DFT results

According to r²SCAN on HSE06 geometries, titanium substituting for lanthanum (Ti_La) in A-type La₂O₃ (charge +2, spin 1/2, about Cs symmetry, nucleus: La with 7 O at 2.33 to 2.76 Å, 2.76 Å from the atom with the most spin, mean of 2 alike) (remark: the isotropic part lacks core polarization) has an isotropic ¹³⁹La hyperfine coupling a of -13.9 MHz and an axial ¹³⁹La hyperfine coupling b (A∥ = a + 2b) of -1.33 MHz.